Computed values

AlTe monolayer with the GaSe structure on polar monolayer In2S3 with the α-In2Se3 structure, GaSe-type AlTe on the polar layer's sixfold side, polar-layer dipole pointing away from it, 1×1 on 1×1, polar layer strained to fit by rev-vdW-DF2 with spin-orbit coupling (remark: not checked against measurements; rough, as the gap is nearly or fully closed) → VB maximum position w.r.t. the vacuum above the slab (at 0.27 of the Γ→K segment) -5.299 eV, proportion of the valence-band-edge state localised in layer 1 from the bottom 19 %, proportion of the valence-band-edge state localised in layer 2 from the bottom 81 %, conduction band minimum at Γ relative to the top vacuum level -5.251 eV, share of the CBM partial charge density in layer 1 from the bottom 53 %, share of the CBM partial charge density in layer 2 from the bottom 47 %
an α-In2Se3-type monolayer of Ga2SeTe2 (Se-Ga-Te-Ga-Te from the bottom), relaxed from a polar start, fourfold metal below and sixfold above by r2SCAN+rVV10 (remark: not checked against measurements; rough, as the gap is nearly or fully closed; the polar form is unstable; another form is lower than the polar one) → E_VBM − E_vac(top) at 0.26 of the way from Γ to M -5.104 eV, conduction band minimum at Γ relative to the top vacuum level -5.181 eV